With DFT-r2SCAN, we obtain for MgScPtRh (F-43m) a heat of formation of -1.0 eV/atom.